When SrCdO2 (space group R-3m) is calculated with DFT (LDA), the lowest zone-center optical phonon frequency (negative if imaginary) is 106.0 cm^-1, the direction-averaged optical dielectric constant is 4.839, the polarization-averaged long-wavelength refractive index is 2.200 and the signed birefringence (n_ε − n_ω) is -0.080.

When rutile MgF₂ (space group No. 136) is calculated with WC, the lowest zone-center optical phonon frequency (negative if imaginary) is 52.16 cm^-1.

We ran DFT-PBEsol on α-B (space group R-3m) (-0.75% uniaxial strain along [1-100]) and found that its lowest zone-center optical phonon frequency (negative if imaginary) is 488.4 cm^-1.

We ran PBE+D3(BJ) on trigonal Ga₄TeSe₃ (space group No. 156) (+1.2% uniaxial strain along [11-20]) and found that its lowest zone-center optical phonon frequency (negative if imaginary) is 18.60 cm^-1.

When C (space group Fd-3m) (+1% biaxial strain in the (001) plane) is calculated with PBEsol+D3(BJ), the lowest zone-center optical phonon frequency (negative if imaginary) is 1295 cm^-1, the direction-averaged optical dielectric constant is 5.855, the polarization-averaged long-wavelength refractive index is 2.420 and the signed birefringence (n_ε − n_ω) is -0.029. In the lab, unstrained C (diamond, Fd-3m) shows an electronic permittivity of 5.67 (square of refractive index, optical refractive index) and a refractive index of 2.42 (visible light). In the lab, unstrained C (graphite, P63/mmc) shows a size of the birefringence of 0.5 (single crystal).

When trigonal ZnSiN₂ (space group No. 156) (+1.5% biaxial strain in the (0001) plane, other dimensions held) is calculated with vdW-DF-cx, the lowest zone-center optical phonon frequency (negative if imaginary) is 161.9 cm^-1.

We ran DFT-PBE on cubic LiMg₂Pt (space group No. 225) (+1% biaxial strain in the (001) plane, other dimensions held) and found that its lowest zone-center optical phonon frequency (negative if imaginary) is 144.5 cm^-1.

When tetragonal NaBa₄Sb₃O (space group No. 140) is calculated with DFT-PBEsol, the lowest zone-center optical phonon frequency (negative if imaginary) is 49.05 cm^-1.